DFT results

Cs2U2O6BrCl (Pm) | r²SCAN | average distance from Cl to its 3 nearest neighbors: 2.990 Å | average distance from Br to its 3 nearest neighbors: 3.113 Å